First-principles data

We ran vdW-DF3-opt2 on Ba8CuGa2 (C2/m) and found that its density of states within about 0.4 eV of the Fermi energy is 1.089 states/eV per atom.

We ran HSE on substitutional Sn on the As site (Sn_As) (5-fold site) in Ba2Ag4SbAs3 (No. 21) (1 in 9) and found that its density of states within about 0.4 eV of the Fermi energy is 0.285 states/eV per atom.

When Ca2Mg5Y (No. 139) is calculated with HSE12s, the density of states within about 0.4 eV of the Fermi energy is 0.594 states/eV per atom.

We ran vdW-DF3-opt1 on a neutral Hf antisite on the Ti site (Hf_Ti) in Hf5ZrTi2N4 (No. 1) (36-atom cell) and found that its density of states within about 0.4 eV of the Fermi energy is 0.473 states/eV per atom.

We ran r²SCAN on substitutional Ca on the Y site (Ca_Y) in YGa5Al (No. 123) (16.7% Ca) (remark: doubtful: the k-mesh, or the interpolation on it, may be too coarse) and found that its density of states within about 0.4 eV of the Fermi energy is 0.324 states/eV per atom.

When ScRuAl5 (No. 123) is calculated with HSE, the density of states within about 0.4 eV of the Fermi energy is 0.300 states/eV per atom.

We ran HSE12s on a neutral Sn-on-Cu antisite (next to 2 Cu, 6 Pd and 4 Sn) in Pd2CuSn (Pmmm) (32-atom cell) and found that its density of states within about 0.4 eV of the Fermi energy is 0.363 states/eV per atom.

We ran GGA-PBEsol on a neutral Hf vacancy (V_Hf) (site 4 of 4) in Hf4NbC2N3 (No. 8) (30-atom cell) and found that its density of states within about 0.4 eV of the Fermi energy is 0.238 states/eV per atom.